Simulation summary

formula  symmetry  system  theory  remark  result
gas-phase reaction Al(CH3)3 + Si(NH2)(OSiH3)3 → Al(NHSi(OSiH3)3)(CH3)2 + CH4  -  second reactant: a molecular model of an amino group on oxide; surface modeled: silicon oxynitride  ωB97M-V//ωB97X-D3(BJ)  -  Eckart tunneling correction factor for the highest transition state at 100 °C 2.6; Eckart tunneling correction factor for the highest transition state at 200 °C 1.8; Eckart tunneling correction factor for the highest transition state at 300 °C 1.5; Eckart tunneling correction factor for the highest transition state at 400 °C 1.4
β-silicon nitride  P63/m, #176  P_{Si} defect, charge 0, spin 1/2, about C1 symmetry, nucleus: Si with 4 N at 1.73 Å, 4.9 Å from the atom with the most spin  r²SCAN on HSE06 geometries  this charge is never the stable one  N↑ − N↓ in the atom's Voronoi cell 0.011 electrons